Calculated properties

[GW (G0W0 from r2SCAN)] WMo3Se2S6 (P-6m2): calculated energy gap = 1.2 eV